We ran r²SCAN on a Nb(Si) center in beta-trisilicon tetranitride (spin-polarized, total moment 1 μB at charge state 0 and 2 μB at charge state -1) (remark: such values missed their lab check) and found that its emission FWHM at 0 K for electron capture in charge state 0 is 0.51 eV and its spectral width of the emission at T = 0 K (h⁺ capture, initial q = -1) is 0.51 eV.

When Si on C's site in 4H-SiC (P63mc) (on the quasi-cubic site of C, net spin 1 μB at charge +1 and 0 μB at charge 0) is calculated with HSE (remark: such values missed their lab check), the emission FWHM at 0 K for electron capture in charge state +1 is 0.42 eV.

We ran DD-r2SCAN on an Ir(i) center in m-hafnium dioxide (spin-polarized, total moment 1 μB at charge state +4 and 0 μB at charge state +3) (remark: an unsure charge correction; such values missed their lab check) and found that its emission FWHM at 0 K for electron capture in charge state +4 is 0.51 eV.

We ran HISS on a Co(Si) center in diamond cubic elemental silicon (Fd-3m) (spin-polarized, total moment 2 μB at charge state -1 and 3 μB at charge state -2) (remark: such values missed their lab check) and found that its emission FWHM at 0 K for electron capture in charge state -1 is 0.13 eV and its spectral width of the emission at T = 0 K (h⁺ capture, initial q = -2) is 0.13 eV.